Simulation summary

| Formula | Method | Remark | Electron barrier [eV] | Hole barrier [eV] | measured |
|---|---|---|---|---|---|
| V (100) [Im-3m] on an AgScO2 (01-12) [R-3m] substrate | r2SCAN+rVV10 with HSE06 band edges | this method failed a lab check: a barrier's change between two metals on one substrate | 1.00 | 2.52 | - |
| P63/mmc NiSb(10-10) on Fd-3m C(100) | r2SCAN+rVV10 with HSE06 band edges | this method failed a lab check: a barrier's change between two metals on one substrate | 4.18 | 1.12 | - |
| Pd3Sn (111) [Pm-3m] on a KAlF4 (102) [P4/mbm] substrate | r2SCAN+rVV10 with HSE06 band edges | this method failed a lab check: a barrier's change between two metals on one substrate | 3.45 | 6.25 | - |
| Ru (0001) [P63/mmc] on a BaCu2S2 (001) [Pnma] substrate | r2SCAN+rVV10 with HSE06 band edges | this method failed a lab check: a barrier's change between two metals on one substrate | 1.45 | 0.586 | - |
| Im-3m Mo(110) on P3221 SiO2(10-10) | r2SCAN+rVV10 with HSE06 band edges | this method failed a lab check: a barrier's change between two metals on one substrate | 3.46 | 4.41 | Mo on SiO2 (amorphous): Schottky barrier for electrons 3.4 eV (film, 300 K, photoelectric threshold, metal into oxide, internal photoemission) |
| NbSi2 (0001) [P6222] on a BaSiO3 (001) [P212121] substrate | r2SCAN+rVV10 with HSE06 band edges | this method failed a lab check: a barrier's change between two metals on one substrate | 1.30 | 5.16 | - |
| NbSi2 (0001) [P6222] on a GeO2 (10-10) [P3121] substrate | r2SCAN+rVV10 with HSE06 band edges | this method failed a lab check: a barrier's change between two metals on one substrate | 1.33 | 4.10 | - |
| TaNi2 (112) [I4/mmm] on a KZnF3 (100) [Pm-3m] substrate | r2SCAN+rVV10 with HSE06 band edges | this method failed a lab check: a barrier's change between two metals on one substrate | 2.88 | 3.50 | - |